First-principles data

Formula & Symmetry & Method & Result \\
\hline
YIrSbO & P4/nmm & r2SCAN & Fermi-level DOS including spin-orbit effects 0.31 per eV per atom \\
WPd9Cu2 & P4/mmm & r2SCAN & Fermi-level DOS including spin-orbit effects 0.85 per eV per atom \\
GaLa$_2$Pt$_4$Zn$_3$ & P-4m2, no. 115 & r2SCAN & Fermi-level DOS including spin-orbit effects 0.47 per eV per atom \\
CuPt$_2$Zn$_4$ & P2$_1$/c, no. 14 & r2SCAN & Fermi-level DOS including spin-orbit effects 0.26 per eV per atom; E$_{coh}$ with spin-orbit coupling 3.20 eV/atom \\
AuPd$_6$W & P4/mmm, no. 123 & r2SCAN & Fermi-level DOS including spin-orbit effects 0.35 per eV per atom \\
FeHfSi & Pnma, no. 62 & r2SCAN & Fermi-level DOS including spin-orbit effects 0.21 per eV per atom; E$_{coh}$ with spin-orbit coupling 5.78 eV/atom \\
Ce$_4$S$_5$U & I4/m, no. 87 & r2SCAN & Fermi-level DOS including spin-orbit effects 0.86 per eV per atom \\
Y4Au3Ge & Pmm2 & r2SCAN & Fermi-level DOS including spin-orbit effects 0.57 per eV per atom \\
GaTa & Cmcm, no. 63 & r2SCAN & Fermi-level DOS including spin-orbit effects 0.20 per eV per atom \\
BPdPt & Pmn2$_1$, no. 31 & r2SCAN & Fermi-level DOS including spin-orbit effects 0.23 per eV per atom \\
Ag$_2$AuBa$_8$Pt & P2/m, no. 10 & r2SCAN & Fermi-level DOS including spin-orbit effects 0.82 per eV per atom \\
Ir$_2$Sr$_3$Zn$_4$ & C2/m, no. 12 & r2SCAN & Fermi-level DOS including spin-orbit effects 0.46 per eV per atom \\
Ge$_2$LaPt & Cmcm, no. 63 & r2SCAN & Fermi-level DOS including spin-orbit effects 0.34 per eV per atom \\
CeHfLi$_2$Se$_4$ & P2/m, no. 10 & r2SCAN & Fermi-level DOS including spin-orbit effects 0.40 per eV per atom \\
Br$_8$PuTl$_3$ & C222, no. 21 & r2SCAN+rVV10 & Fermi-level DOS including spin-orbit effects 0.36 per eV per atom \\
SrPdAu4 & P-6m2 & r2SCAN & Fermi-level DOS including spin-orbit effects 0.27 per eV per atom \\